Calculated properties

| Formula | System | Method | Remark | 0 K emission peak width (FWHM) for capture of a VBM hole by the 0 charge state [eV] |
|---|---|---|---|---|
| monoclinic HfO2 | interstitial Co (Co_i), net spin 2 μB at charge +1 and 1 μB at charge 0, in a metastable form at charge +1 | r2SCAN meta-GGA | the host also self-traps holes; such values missed their lab check | 0.46 |